Calculated properties

The reaction Si-H* + SiCl4 → Si-Cl* + SiHCl3 on Si$_{0.5}$Ge$_{0.5}$(100)-(2×1) slab with one H adsorbed on each atom of the surface dimers (cell footprint 1.22 nm²) was studied in r2SCAN+rVV10 (remark: one random arrangement of the alloy), where its length of the Si-Cl bond created by the reaction, measured in the product equals 2.08 Å.